Crystal	System	Method	Remark	Result
bare (-111) surface of the monoclinic polymorph of HfO2	ordered monolayer of the carboxylic acid C12H22O2 (R-COOH → RCOO* + H*, R = undec-10-enyl, H* on a surface anion)	rev-vdW-DF2	this kind of calculation missed its lab check	packing density with the lowest energy per molecule (out of 2.29 and 4.58) 2.29 molecules/nm²
bare Cu2O(111)	ordered monolayer of the sulfonic acid C12H26O3S (R-SO3H → RSO3* + H*, R = dodecyl, H* on a surface anion)	optB88-vdW on rev-vdW-DF2 geometries	this kind of calculation missed its lab check; a non-stoichiometric surface may be more stable; at one density or more, not every molecule is bonded to the surface; at one density or more, protons moved, so the layer isn't quite the equation's product; at one density or more, includes a rearrangement of the surface	packing density with the lowest energy per molecule (out of 3.23 and 4.84) 3.23 molecules/nm²
W(110) (clean surface)	ordered monolayer of the alcohol C12H26O (R-OH → RO* + ½ H2, R = dodecyl)	BEEF-vdW on rev-vdW-DF2 geometries	this kind of calculation missed its lab check	packing density with the lowest energy per molecule (out of 3.54, 4.04 and 4.72) 3.54 molecules/nm²
Cu(111) (clean surface)	ordered monolayer of the sulfonic acid C4H10O3S (R-SO3H → RSO3* + ½ H2, R = butyl)	r2SCAN+rVV10 on rev-vdW-DF2 geometries	this kind of calculation missed its lab check	packing density with the lowest energy per molecule (out of 3.64, 4.55 and 5.21) 4.55 molecules/nm²
TiO2 (anatase, (101) surface, no adsorbates)	ordered monolayer of the amine C12H27N (R-NH2 → RNH2*, R = dodecyl)	optB88-vdW on rev-vdW-DF2 geometries	this kind of calculation missed its lab check	packing density with the lowest energy per molecule (out of 2.58, 3.45 and 5.17) 2.58 molecules/nm²
Ru(0001) (clean surface)	ordered monolayer of the carboxylic acid C12H24O3 (R-COOH → RCOO* + ½ H2, R = 11-hydroxyundecyl)	r2SCAN+rVV10 on rev-vdW-DF2 geometries	this kind of calculation missed its lab check	packing density with the lowest energy per molecule (out of 3.97, 4.54 and 5.29) 4.54 molecules/nm²
bare Mo(110)	ordered monolayer of the thiol C4H10S (R-SH → RS* + ½ H2, R = butyl)	BEEF-vdW on rev-vdW-DF2 geometries	this kind of calculation missed its lab check	packing density with the lowest energy per molecule (out of 3.58, 4.09 and 4.77) 3.58 molecules/nm²
clean α-Al2O3(0001) surface	ordered monolayer of the phosphonic acid C10H6F17O3P (R-PO(OH)2 → RPO3H* + H*, R = 1H,1H,2H,2H-perfluorodecyl, H* on a surface anion)	rev-vdW-DF2	this kind of calculation missed its lab check; at one density or more, protons moved, so the layer isn't quite the equation's product; at one density or more, includes a rearrangement of the surface	packing density with the lowest energy per molecule (out of 2.04, 2.56 and 3.41) 2.56 molecules/nm²